Within r²SCAN, Br bound to a monovacancy in Pt (Fm-3m) (vacancies in thermal equilibrium, HBr and H2 partial pressures of 1 bar each, neglecting compound formation) (remark: not checked against measurements; run without spin, though r2SCAN would give the crystal moments) is found to have a log10 of the bromine solubility (atoms per host atom) at 100 °C of -49.9, a log10 of the bromine solubility (atoms per host atom) at 400 °C of -29.3 and a log10 of the bromine solubility (atoms per host atom) at 800 °C of -19.6.